First-principles data

## W3HfO8 in P1, triclinic
GGA-PBE results
remark: doubtful: the cell and its end members may not have kept one structure
HfO2–WO2 mixing energy (P21/c endmembers as reference): 67.60 meV/atom

## WHfO4 in Pc, monoclinic
revTPSS results
remark: doubtful: it includes the strain energy of another functional's geometry
HfO2–WO2 mixing energy (P21/c endmembers as reference): 71.84 meV/atom